formula	space group	case	theory	remark	extinction ratio of the wire grid at 365 nm [dB]	WGP transmittance at 365 nm [%]	film n at 365 nm	optical constant k of the film at 365 nm
NaCd4As3	R-3m	gap: HSE06, wavelength: 365, period: 100, width: 30, height: 150	an index that was given by hand	with an index that was given by hand	26.1	66	2.68	2.05